Calculations on HfIn2 [I4_1/amd] with SevenNet-l3i5 (machine-learned potential) yield a lowest zone-center optical phonon frequency (negative if imaginary) of 38.45 1/cm.
With SevenNet-0 (machine-learned potential), we obtain for Hf2PtGe2 [C2/m] a lowest zone-center optical phonon frequency (negative if imaginary) of 45.12 1/cm.
With DFT-PBEsol, we obtain for MgHf2C [R-3m] a lowest zone-center optical phonon frequency (negative if imaginary) of 124.6 1/cm.
Calculations on AgCu6 [Immm] with PET-OMat-S (machine-learned potential) yield a lowest zone-center optical phonon frequency (negative if imaginary) of 65.87 1/cm.
Calculations on Sr2IrAuIn4 [Amm2] with DFT-PBEsol yield a lowest zone-center optical phonon frequency (negative if imaginary) of 63.00 1/cm.
Calculations on BaCuSe2 [P4/nmm] with MACE-MPA-0 (machine-learned potential) yield a lowest zone-center optical phonon frequency (negative if imaginary) of 40.67 1/cm.
With EAM (force field), we obtain for FePt4Ni7 [P-1] a lowest zone-center optical phonon frequency (negative if imaginary) of 72.84 1/cm.
Calculations on LaSc2NO2 [P-3m1] with DFT-PBEsol yield a lowest zone-center optical phonon frequency (negative if imaginary) of 128.8 1/cm.
With DFT-PBEsol, we obtain for Zr4CoAg [P4/mmm] a lowest zone-center optical phonon frequency (negative if imaginary) of 67.35 1/cm.
With MACE-MPA-0 (machine-learned potential), we obtain for SrRh2O6 [P-31m] a lowest zone-center optical phonon frequency (negative if imaginary) of 90.66 1/cm.
Calculations on Ca2CdAsSb [Cmc2_1] with PET-MAD-S 1.6 (machine-learned potential) yield a lowest zone-center optical phonon frequency (negative if imaginary) of 53.76 1/cm.
With PET-OMAD-S (machine-learned potential), we obtain for V2Ru3Ge2 [R3m] a lowest zone-center optical phonon frequency (negative if imaginary) of 127.3 1/cm.
With PET-MAD-S 1.6 (machine-learned potential), we obtain for Ca4Au5In [P4/mmm] a lowest zone-center optical phonon frequency (negative if imaginary) of 24.37 1/cm.
With DFT-r2SCAN, we obtain for Fe6Co5Ni [P-3m1] a lowest zone-center optical phonon frequency (negative if imaginary) of 105.0 1/cm.
With DFT-PBEsol, we obtain for Sc5Se4S [I4/m] a lowest zone-center optical phonon frequency (negative if imaginary) of 85.24 1/cm.
Calculations on LaTi2Ga4 [I4/mmm] with PET-MAD-S 1.6 (machine-learned potential) yield a lowest zone-center optical phonon frequency (negative if imaginary) of 107.2 1/cm.
Calculations on V3W3Mo [P-1] with MACE-MPA-0 (machine-learned potential) yield a lowest zone-center optical phonon frequency (negative if imaginary) of 125.4 1/cm.
With PET-OMat-S (machine-learned potential), we obtain for Hf3FeRh2 [P4/mmm] a lowest zone-center optical phonon frequency (negative if imaginary) of 54.64 1/cm.
With DFT (LDA), we obtain for Ti2SiAsTe2 [P-4m2] a lowest zone-center optical phonon frequency (negative if imaginary) of 72.50 1/cm.
Calculations on CrAu8 [I4/mmm] with DFT-PBEsol yield a lowest zone-center optical phonon frequency (negative if imaginary) of 65.07 1/cm.
Calculations on Mg2HgSe3 [Cc] with MACE-MPA-0 (machine-learned potential) yield a lowest zone-center optical phonon frequency (negative if imaginary) of 29.69 1/cm.
Calculations on CoPt5Cu4 [P4/mmm] with MACE-MPA-0 (machine-learned potential) yield a lowest zone-center optical phonon frequency (negative if imaginary) of 41.56 1/cm.
With PET-OMat-S (machine-learned potential), we obtain for Mn2Fe5Co [R3m] a lowest zone-center optical phonon frequency (negative if imaginary) of 58.01 1/cm.
With PET-OMat-S (machine-learned potential), we obtain for Ca4Mg [I4/m] a lowest zone-center optical phonon frequency (negative if imaginary) of 60.29 1/cm.
With DFT-PBEsol, we obtain for AuAlS2 [C2/c] a lowest zone-center optical phonon frequency (negative if imaginary) of 54.66 1/cm.
With DFT-PBEsol, we obtain for SrHOBr [P6_3mc] a lowest zone-center optical phonon frequency (negative if imaginary) of 34.31 1/cm.
Calculations on Ti3Cu4Al2 [P-3m1] with EAM (force field) yield a lowest zone-center optical phonon frequency (negative if imaginary) of 61.77 1/cm.
With DFT-PBEsol, we obtain for Co2Ge3 [C2/c] a lowest zone-center optical phonon frequency (negative if imaginary) of 76.69 1/cm.
With PET-OMat-S (machine-learned potential), we obtain for RhZnSb [F-43m] a lowest zone-center optical phonon frequency (negative if imaginary) of 135.8 1/cm.
Calculations on AgSnBi [R-3m] with MACE-MPA-0 (machine-learned potential) yield a lowest zone-center optical phonon frequency (negative if imaginary) of 32.05 1/cm.
With DFT-PBEsol, we obtain for TiCo5Al4 [P4/mmm] a lowest zone-center optical phonon frequency (negative if imaginary) of 102.7 1/cm.
With DFT-PBEsol, we obtain for Y3PtAl3Si2 [P-62m] a lowest zone-center optical phonon frequency (negative if imaginary) of 110.0 1/cm.